β-Si3N4(0001) with 6.0 NH2 and 6.0 NH per nm², band of the rock of CH3 bonded to Si (the 2nd highest in wavenumber of 3 such; one mode per cell) at the reacting site after the step N-H* + SiMe3Cl → N-SiMe2Cl* + CH4, 1.5 nm² cell
functional: rev-vdW-DF2
remark: such values missed their lab check in r2SCAN+rVV10; the product may have lower forms
harmonic vibrational frequency: 745 cm-1

AlN(0001) with 0.75 ML NH2 + 0.25 ML NH3 on the surface Al atoms, reaction N-H* + MoO2(acac)2 → N-MoO(OH)(acac)2* (MoO2(acac)2 = bis(acetylacetonato)dioxomolybdenum), in-plane cell area 1.00 nm², pressure of the gas 10 Pa
functional: transition-state theory on rev-vdW-DF2//r²SCAN+rVV10
remark: this method missed its lab check on sticking probabilities; a higher saddle may lie on the way; crowded by its periodic images; other bonds change too; the polar slab has an unscreened field; with estimated vibrations
Arrhenius Ea of the reaction from the adsorbed state at 250 °C: 1.28 eV
log10 of the rate constant from the adsorbed state in s⁻¹ at 250 °C: -1.3
log10(k_rev/s⁻¹) at 250 °C: 5.1
log10 of forward reaction events per site per second at 250 °C, disregarding the reverse reaction: -8.6

diamond-cubic Ge (Fd-3m), interstitial Mg, charge +2, no free-carrier scattering, 1e20 defects/cm³, 300 K, relaxation-time approximation
functional: r²SCAN + T-matrix and Boltzmann transport
remark: this method missed its lab check on dopants that give free carriers
phonon frequency at 50% cumulative lattice thermal conductivity: 1.3 THz
phonon MFP at 50% thermal conductivity accumulation: 590 nm

Si-substituted In2O3 (Ia-3, 3.12% of In atoms replaced, dopant density 9.5×10²⁰ cm⁻³), ordered array of neutral impurities, 6 nearest-neighbor O, pure host's r2SCAN lattice, local symmetry -3, spin-orbit coupling neglected
functional: r2SCAN
remark: the same calculation in HSE06 missed its lab check; another form is close in energy, and other methods may prefer it
computed doped-minus-undoped band gap difference using the host-like band edges: -0.094 eV

gas-phase dissociative ionization e⁻ + Ru(EtCp)Et → RuEt⁺ (rearranged) + EtCp + 2 e⁻
functional: r²SCAN-D4//ωB97X-D3(BJ)
remark: not checked against measurements
reaction threshold energy from thermochemistry at 0 K: 10.86 eV

amorphous Al2O3 with 7.2 OH per 100 Å² of surface, reaction [C4H12NSi]* + Ru(tmm)(CO)3 → [C4H12NSi]Ru(tmm)(CO)2* + CO (Ru(tmm)(CO)3 = tricarbonyl(trimethylenemethane)ruthenium) at a full inhibitor layer of bis(dimethylamino)dimethylsilane (bound by SiMe2(NMe2)2 + H* → SiC4H12N* + C2H7N; 1.8 per nm²), less one molecule per cell,, 1.11 nm² surface unit cell
functional: r²SCAN+rVV10
remark: an unconfirmed saddle; one patch of a glass that a learned potential made; the slab has a lower form
Bader partial charge on the reacting N atom in the transition-state structure: -1.44 e
Bader partial charge on the reacting Ru atom in the transition-state structure: 0.89 e
Bader partial charge on the reacting C atom in the transition-state structure: 1.12 e

gaseous Ir(SiH3)(CO), name: carbonyl(silyl)iridium
functional: CCSD(T)//ωB97X-D3(BJ)
remark: not checked against measurements; includes a large, rough spin-orbit shift
adiabatic electron affinity (AEA): 2.01 eV

RuAl (Pm-3m), W atom occupying an Al lattice site (W_Al), rich conditions defined by equilibrium with the elemental solids or by vacancy formation energies falling to zero, other intermetallic or compound phases disregarded
functional: optB86b-vdW on r²SCAN geometries
remark: not checked against measurements
W impurity formation energy in the Ru-rich limit, referenced to bulk W: -0.91 eV
W impurity formation energy in the Al-rich limit, referenced to bulk W: 0.35 eV

gas-phase reaction [CdCl2]2 → 2 CdCl2
functional: CCSD(T)//PBE0-D3(BJ)
remark: not checked against measurements
heat of dissociation at 298 K: 89.8 kJ mol⁻¹

a free-standing (001) film of 6 cation layers cut from monoclinic (P21/c) HfO2, with 1 × (O added as a peroxide) on each face per 26 Å² cell
functional: one-shot HSE06 on r²SCAN+rVV10 orbitals and geometries
remark: not checked against measurements; the k-mesh can miss a band edge
electron affinity E_vac − EC (bulk EC, avg. of both faces): 2.89 eV

elementary step Mo(CO)3* + * → Mo(CO)2* + CO* on Mo(110)
functional: RPBE//rev-vdW-DF2
remark: this method puts whole depositions too far uphill
reaction energy relative to isolated adsorbed species, without coadsorbate interactions: 0.21 eV

gas-phase proton-transfer reaction MoCl4 + N2H4 → Mo(NH2NH)Cl3 + HCl
functional: r²SCAN-D4//ωB97X-D3(BJ)
remark: the same calculation in ωB97M-V missed its lab check on activation energies; the saddle lies below the separated products
TS enthalpy relative to isolated reactants (triplet surface, T = 298 K): -27.4 kJ mol⁻¹

gas-phase reaction Sn(tBu)Cl3 → SnCl3 + tBu
functional: ωB97M(2)//PBE0-D3(BJ)
BDE at 298 K: 269.4 kJ mol⁻¹

CsCl-type PdAl
functional: PBEsol
remark: not checked against measurements
Drude plasma frequency squared, (ħω_p,D)²: 65.9 eV²

trisilylamine adsorbed on a free monolayer of MoS2, with one top S in 16 missing, adsorbed as the whole molecule, 0.72 per square nanometre
functional: rev-vdW-DF2//r²SCAN+rVV10
remark: not checked against measurements
adsorption energy E_ads (negative = exothermic): -0.51 eV

thermal ALD of Ru on Ru(0001) using RuF5 and HCHO, doses: 10 Pa for 2 s then 100 Pa for 10 s, with 5 s purges
functional: a mean-field microkinetic model on r²SCAN+rVV10//rev-vdW-DF2 (worse than guessing on published processes)
remark: this model missed its lab check; no growth of Ru; that may be false, as this functional puts deposition too far uphill; a gap in growth may be false, as a full layer can jam in the model
net growth per cycle (GPC) of Ru at 300 °C: 0.010 atoms/nm²

amorphous mixed oxide of indium, gallium and zinc in the atomic proportions 1:1:4, Zn atom (with a share of the trapped electrons; neighbours O at 1.95, 2.00 and 2.06 Å; nearest metal In at 2.68 Å; 2.48 Å from the defect) at interstitial H (charge -1; as a hydroxyl; nearest metals Ga at 2.4 Å, Zn at 2.5 Å, Zn at 2.6 Å, Ga at 2.8 Å and Ga at 3.0 Å)
functional: r2SCAN
remark: not checked against measurements; a learned potential made the glass; it may ionize in a larger cell; metals trap two of the electrons, and in HSE06 such forms are almost never as stable as charge +1; without the cell's charged background, about 0.2 eV higher per unit of positive charge; with the core hole its sign may differ
initial-state Zn 1s binding energy relative to the average for zinc in the defect-free film: 0.78 eV
initial-state zinc 1s core-electron binding energy minus that of the same atom without the defect: 0.30 eV

Si dangling bond (two Si and one O back bonds) near the interface of Hf0.5Zr0.5O2 on Si(001) with a SiO2 interlayer, 0.5 Å into the Si from interface 4, the lower (001) face of Si against SiO2, total charge 0, reaction: Si• + H2 → Si-H + H
functional: LC-ωPBE
remark: one path at one site in one model; the released atom ends up bonded, not free; the same calculation in HSE06 missed its lab check
activation energy of the forward reaction: 0.94 eV
backward barrier: 1.46 eV
reaction energy, ΔE: -0.52 eV

NaZn4Sb3 (P6_3/mmc), cell and coordinates from the r²SCAN meta-GGA
functional: PBEsol + Boltzmann transport with a constant mean free path
remark: the same calculation in r2SCAN missed its lab check; its Fermi surface is small, so slight doping could change this greatly; it has a gap, or nearly one, in some functional, so may be no metal; the mean Hall coefficient's sign depends on the scattering that is assumed; may not be converged; so anisotropic that a polycrystal's value can lie far from the mean
apparent charge-carrier density from the modulus of the mean Hall constant at 295 K: 0.0422 ×10²² cm⁻³
μH/λ at 295 K (mean free path λ in nm): 5.37 cm²/Vs

a free-standing (001) film of 6 cation layers cut from anatase (I41/amd) TiO2, 2×2 cell, with 3 × (O replaced by NH) on each face per 57 Å² cell
functional: r²SCAN+rVV10
remark: not checked against measurements
surface stress fxx (x along the 7.55 Å cell edge, tensile > 0): -1.69 N/m
surface stress ⊥ 7.55 Å cell edge (+ tensile, − compressive): 5.96 N/m
absolute shear surface stress along the 7.55 Å lattice vector: 0.06 N/m

rutile SnO2 (P42/mnm), In on Sn's site, charge -1, atom: O with 2 Sn at 2.01 to 2.03 Å and 1 In at 2.15 Å, 2.1 Å from the defect
functional: HSE06 ΔSCF on r²SCAN geometries
remark: such values missed their lab check
O 1s core-electron binding energy shift (ΔCEBE) relative to the pristine lattice: -0.80 eV

hydroxylated wurtzite ZnO(0001) bearing 5.6 μ-OH per nm², after Cl replaced 5.5 OH per nm², reaction OH(surface) + 1/2 Cl2(g) → Cl(surface) + 1/2 O2(g) + 1/2 H2(g), surface unit cell of 1.08 nm²
functional: rev-vdW-DF2//r²SCAN+rVV10
remark: not checked against measurements; the polar slab has an unscreened field
coverage-averaged reaction energy, 0 → this coverage: 0.67 eV

atomic F adsorbed on Mo/Si-terminated tetragonal MoSi2(110)
functional: optB88-vdW//rev-vdW-DF2
remark: the same calculation in rev-vdW-DF2 missed its lab check
E_ads (negative if bound): -4.95 eV
formation energy ΔEf with respect to gaseous HF and H2: -1.15 eV

the reaction cyclo[CH(O)CH2CHCHCHCH2CH2CH]* + O* → cyclo[CH(O)CH2CHCHCHCHCH2CH]* + OH* on Cu(111)
functional: rev-vdW-DF2
C-H separation at the saddle point for the dissociating bond: 1.31 angstrom
hydrogen-oxygen distance in the activated complex (bond being formed): 1.28 angstrom
magnitude of the TS imaginary frequency with the slab atoms held fixed: 1293 cm-1
net adsorbate charge at the transition state from Bader analysis: -1.63 e
ZPVE correction to the forward barrier height: -0.14 eV